Calculated properties

Within DFT (LDA), TiHfGe2 (010) [Amm2, #38] (5.7 Å slab) (remark: doubtful: it includes the strain energy of another functional's geometry) is found to have a surface energy of 1.91 J/m2. NbP2 (100) [C2/m, #12] (3.9 Å slab) was studied in DFT-PBEsol, where its surface energy equals 2.31 J/m2. The (010) surface of InAlB2Sb4 [Cm] (10.1 Å film) was studied in PBE+D3(BJ) (remark: doubtful: it includes the strain energy of another functional's geometry), where its surface energy equals 0.50 J/m2. bcc In (001) (5.7 Å slab) was studied in PET-MAD-S 1.6 (machine-learned potential), where its surface energy equals 0.47 J/m2. Experiment gives In (phase not stated) a mean surface energy of 0.674 J/m² (high temperature, printed temperature unit doubtful).